orthorhombic Hg4SSe2Te (Amm2, orthorhombic), substitutional copper on the mercury site (Cu_Hg) (next to 2 Se and 2 Te), x_Cu = 12.5% | DFT (LDA) | a-axis lattice constant 4.239 Å | lattice constant b 8.512 Å | length of lattice vector c 12.07 Å | avg. dopant–NN distance (4 neighbors) 2.416 Å | relative change in volume per atom -4.940 %